According to harmonic transition-state theory on RPBE//rev-vdW-DF2, the reaction N2H4* → 2 NH2* on Ru(0001) precovered with 1.3 hfac per nm² (1.59 nm² cell, hfac: hexafluoroacetylacetonate) (remark: any barrier to entering the layer is left out) has a log10 of the unblocked reaction probability per gas-surface encounter at 300 °C (no blocking by the layer) of 0.0.
At the (RPA+rSE)@PBEsol//r2SCAN+rVV10 level, the reaction 1/2 I2(g) → I(surface) on initially bare Si(100), with buckled dimers (p(2×2)), after adsorbing 13.5 I per nm² (1.18 nm² cell) (remark: r2SCAN+rVV10 missed its lab check on metals; a rebuilt layer, which a real surface needn't reach) shows a coverage-averaged reaction energy, 0 → this coverage of -1.04 eV.
According to DFT-PBEsol, Zn/Ta-substituted SrHfO₃ in the perovskite structure (1 Hf-site Zn and 2 Hf-site Ta per 8 f.u.) (zero-stress geometry in P1̄, lowest-energy atomic arrangement found, axes chosen so that a_pc ≤ b_pc ≤ c_pc) (remark: not checked against measurements) has a unit cell parameter a of 4.031 Å, a length of lattice vector b of 4.045 Å, a lattice parameter c of 4.053 Å, a cell volume divided by the number of formula units of 66.09 Å³, a ⟨B–X–B⟩ angle (B = octahedral cation, X = bridging anion) of 158.1 ° and a greatest deviation of any interaxial angle from 90° of 0.3 °.
At the DFT-PBEsol level, Ni₃Al (space group Pm3̄m) (Cu3Au-type (L1_2), tensile loading in the [100] direction, zero transverse and shear stresses) shows a frequency of the softest non-translational phonon mode in a small supercell under 7.5% tensile strain (negative values denote imaginary modes) of 2.67 THz and a frequency of the softest non-translational phonon mode in a small supercell under 10% tensile strain (negative values denote imaginary modes) of 2.12 THz.
At the DD-PBE0 on HSE06 geometries level, the B–B complex (B_Si–B_Si) in 3C-SiC (3C polytype, charge -1, spin 1/2, about Cs symmetry, nucleus: B with 3 C at 1.65 to 1.66 Å, part of the defect, 2.48 Å from the atom with the most spin) shows an a_iso(¹¹B) of -2.07 MHz, an axial part b of the boron-11 hyperfine tensor (where A∥ = a + 2b) of 3.66 MHz, a ¹¹B nuclear quadrupole coupling eQV_zz/h of 3.71 MHz and a ∫(ρ↑ − ρ↓) dV over the atom's Voronoi cell of 0.054 electrons.
At the r2SCAN with a full core hole level, an O atom (neighbours Ga at 1.86 Å (which has 5 O), Ga at 1.87 Å (4 O), Ga at 1.93 Å (5 O)) in amorphous mixed oxide of indium, gallium and zinc in the atomic proportions 2:3:1 (non-defective cell, melt-quench realization 4, spectrum broadened by 1 eV, photon energies calibrated using the experimental ZnO peak) (remark: such values missed their lab check; a learned potential made the glass) shows an E_onset (O K-edge, σ = 0.25 Mb) of 533.42 eV, a normalized first moment of the O K-edge XAS spectrum over 528–548 eV of 538.56 eV, a position of the 1st of 2 absorption peaks at the O K edge of 536.1 eV and an O K-edge photoabsorption peak location (no. 2 of 2) of 542.6 eV.
At the PBEsol on r2SCAN+rVV10 geometries level, a short-circuited Pt(111)/wurtzite Al₀.₆₇Sc₀.₃₃N(0001)/Pt(111) capacitor (8 cation planes thick, ordered alloy with zigzag chains of the rarer cation, fcc Pt strained to fit the film, abrupt single-domain model, polarized from bottom to top, with one N moved from the film's outermost layer into the electrode at the top interface, one per 55 Å², neutral cell) (remark: not checked against measurements) shows a net energy of relocating that N atom into the electrode of 2.81 eV.
According to ωB97M-V/SMD//B3LYP-D4, the second transition state in the aqueous oxidation of the Si-Ge bond of Si(GeH3)2(OH)-GeH3 (a cluster model of SiGe) by H2O2 with HCl (3 further explicit waters, etchant at 1 mol/L, its parts already together, multistep oxidation; at this point: Si-O forms, Ge-O forms, Si-Ge breaks and O-O breaks) (remark: a structure keeps a stray imaginary mode) has a Si(central)–Ge(leaving) Wiberg index of 0.75, an IAO partial charge of the central Si of 0.68 e, a q_IAO(leaving Ge) of 0.28 e and a Wiberg bond order (WBO) of the forming silicon–oxygen bond of 0.06.
At the DFT-r2SCAN level, a Zn atom (neighbours O at 1.94, 2.01 and 2.04 Å; H at 1.66 Å; nearest metal Zn at 2.73 Å; 1.66 Å from the defect) at an O vacancy holding two H (charge 0; as two H on metals; the missing O was bonded to 4 Zn; nearest metals Zn at 1.9 Å, Zn at 1.9 Å, Zn at 2.3 Å, Zn at 2.4 Å and Zn at 3.1 Å) in a-In-Zn-O (cation ratio In:Zn = 1:5) (remark: not checked against measurements; a learned potential made the glass; with the core hole its sign may differ) shows an initial-state Zn 1s core-level shift (CLS) from the mean Zn binding energy in the defect-free film of 0.76 eV and a Zn 1s BE shift (initial state only, same atom, defective minus pristine) of 0.92 eV.
At the HSE06 on r2SCAN geometries level, an O atom (bonded to 3 In and 1 Ga; 3.38 Å from the defect) at an O vacancy with one H 2.4 Å away (charge -1; as H on metal; the missing O was bonded to 1 In and 2 Ga; the metals nearest to the vacant site are Ga at 1.3 Å, In at 1.9 Å, Ga at 2.2 Å, Ga at 3.6 Å and In at 3.6 Å) in amorphous In-Ga oxide (In:Ga = 1:1) (remark: such values missed their lab check; a learned potential made the glass; metals trap two of the electrons, and in HSE06 such forms are almost never as stable as charge +1) shows a NQCC C_Q for ¹⁷O of 1.37 MHz.
According to RPBE on rescaled r2SCAN geometries, an interstitial O atom in Nb₄N₃ (space group I4/mmm) (energetically most favorable site, gaseous O₂ as the O reservoir) (remark: not checked against measurements; the lowest interstitial has a host atom off its site, which may take a high barrier to reach; in the undisturbed crystal it would dissolve less, bind to vacancies more strongly and perhaps move faster) has an energy of solution ΔE_sol (ZPE not included) of -1.99 eV and an energy of dissolution (r2SCAN ZPVE included) of -1.97 eV.
According to PBEsol on r2SCAN+rVV10 geometries, a free-standing (001) film of 6 cation layers cut from monoclinic (P21/c) HfO2 (2×1 cell, bare, doped with 1 Ca for Hf and 1 O vacancy per 53 Å² cell, dopants in the middle layers) (remark: not checked against measurements) has a Ca solution energy with rock-salt CaO as the Ca source and monoclinic HfO₂ as the sink of 1.585 eV per Ca and an unsigned change in vacuum-level step relative to the undoped film of 0.27 eV.